Simulation summary

* GeAs2 homobilayer: r2SCAN+rVV10 (remark: this method failed a lab check: normal stiffness) k_n 50.1 GPa/nm
* InSb2S4Cl homobilayer: r2SCAN+rVV10 (remark: this method failed a lab check: normal stiffness) k_n 87.8 GPa/nm
* Mg2Al2Se5 homobilayer: r2SCAN+rVV10 k_n 36.8 GPa/nm, tangential interface stiffness (K_t) 9.60 GPa/nm, van der Waals gap (nucleus to nucleus) 3.35 Å
* CdPb2O2Cl2 homobilayer: r2SCAN+rVV10 (remark: this method failed a lab check: normal stiffness) k_n 69.3 GPa/nm